First-principles data

Task: estimate the r2SCAN+rVV10 result for ThPu2I6 (R3m).
Answer: volume 37.6 Å³ per atom